Computed values

PBEsol predicts that Ti4Ru5Sn (P4/mmm) (remark: without LO-TO splitting) has a highest zone-center phonon of 371 cm⁻¹. r²SCAN predicts that the (11-20) surface of Co4ZnGa3 (R-3m) (10.0 Å film) (remark: doubtful: the cells may be in different spin or electronic states, so their differences needn't come from the stated change) has a surface energy of 1.96 J/m². PBEsol gives Ge on the Si site in Rh<sub>4</sub>NiSi<sub>2</sub> (#166) (1 in 8) a lattice constant a of 4.032 Å, a lattice constant c of 19.72 Å, a mean distance from the doped site to its 8 nearest neighbours of 2.503 Å and a change in volume per atom of 0.728 %. HISS predicts that the (100) surface of MgHg<sub>2</sub>Zn<sub>2</sub>Te<sub>5</sub> (#44) (8.9 Å film) has a theoretical band gap of 1.97 eV. r²SCAN predicts that AuCoS<sub>2</sub> (#13) has a lattice constant a of 6.783 Å, a lattice constant b of 3.361 Å and a lattice constant c of 5.880 Å. r²SCAN gives a neutral vacancy on the C sublattice in Sn<sub>2</sub>Ge<sub>3</sub>C (#8) (30-atom cell, from the pure elements) a formation energy of -1.36 eV. PBEsol gives the (11-20) surface of barium stannate (#148) (5.7 Å film) an ionization energy of 5.48 eV. Experiment gives BaSnO3 (Pm-3m) an ionisation energy of 7.01 eV. MACE-MPA-0 (machine-learned potential) gives CoNi<sub>2</sub>Al<sub>2</sub> (#166) a lowest optical phonon at the zone centre (negative if imaginary) of 85.67 cm⁻¹. revTPSS gives KAgO<sub>2</sub> (#10) a theoretical band gap of 0.83 eV. r2SCAN+rVV10 gives Mo on the W site in WIrO<sub>6</sub> (#225) (1 in 4) (remark: doubtful) a spin polarisation near the Fermi level of 20.22 %, a net spin moment of the cell of 5.195 μB and a largest spin moment on one atom of 0.532 μB. HSE06 predicts that a neutral vacancy on the Pd sublattice (4-fold site) in La<sub>2</sub>Pd<sub>3</sub>TiGe<sub>4</sub> (#115) (30-atom cell) has a density of states within about 0.4 eV of the Fermi level of 0.376 states/eV per atom. PBEsol gives a (100)-cut slab of Sc<sub>5</sub>HfN<sub>4</sub> (about 13 Å thick (on the ordered crystal's own axes), with In for the outermost Sc) a mean distance to the nearest neighbour of 2.188 Å, a height between the outermost atoms of 13.34 Å and a distance from a replaced site to the nearest atom of the rest of the film of 2.271 Å. r2SCAN+D3(BJ) gives Sb on the S site in SnSSe (#186) (1 in 8) a lattice constant a of 3.761 Å, a lattice constant c of 12.29 Å, a mean distance from the doped site to its 3 nearest neighbours of 2.902 Å and a change in volume per atom of 2.116 %. r2SCAN+SOC predicts that a neutral vacancy on the Pd sublattice (site 3 of 5) in HfPd<sub>14</sub>Al (#123) (32-atom cell) has a density of states within about 0.4 eV of the Fermi level of 0.903 states/eV per atom. PBEsol predicts that the (001) surface of LiCaAs (#62) (3.9 Å film) has an electron affinity of 1.77 eV. HSE06 gives Au on the Pd site (4-fold site) in Y<sub>2</sub>Pd<sub>3</sub>ZnSi<sub>4</sub> (#115) (1 in 12) a substitution energy of 0.95 eV. HSE12s gives a neutral vacancy on the Ti sublattice in copper titanate (#2) (30-atom cell) (remark: doubtful) a theoretical widest gap near the Fermi level of 1.578 eV. WC gives the (11-20) surface of La2CoAlO6 (R-3) (10.7 Å film) an ionization energy of 5.01 eV. vdW-DF3-opt2 gives C substituting for S in 1T-NbS2 (P-3m1) (2.78% C) (remark: doubtful: the cells may differ in a second way, such as a distortion that only some of them made, so their differences needn't come from the stated change) a density of states within about 0.4 eV of the Fermi level of 0.483 states/eV per atom. HSE06 predicts that RhPt<sub>4</sub>Al<sub>5</sub> (#83) has a density of states within about 0.2 eV of the Fermi level of 0.251 states/eV per atom. WC predicts that a neutral vacancy on the La sublattice in LaAuCu<sub>4</sub> (#216) (24-atom cell, from the pure elements) (remark: doubtful: it includes the strain energy of another functional's geometry) has a formation energy of 4.39 eV. mBEEF gives neutral Mo on the Ta site in TaNb<sub>2</sub>W<sub>4</sub>Mo (#47) (32-atom cell) a density of states within about 0.4 eV of the Fermi level of 0.496 states/eV per atom. MS-PBEl predicts that the (001) surface of Y<sub>2</sub>AgSe (#63) (8.3 Å film) (remark: doubtful: it includes the strain energy of another functional's geometry) has a surface energy of 0.98 J/m². r²SCAN gives the (110) surface of TiVAl2 (P4/mmm) (9.6 Å film) a mean distance to the nearest neighbour of 2.676 Å, a distance between the film's outermost nuclei of 7.765 Å and a shortest distance between two atoms of 2.591 Å.